GGA-PBEsol gives IrWO4 in I41md (remark: doubtful: the cell and its end members may not have kept one structure) an energy of mixing from IrO2 and WO2 in the P42/mnm structure of 29.68 meV/atom.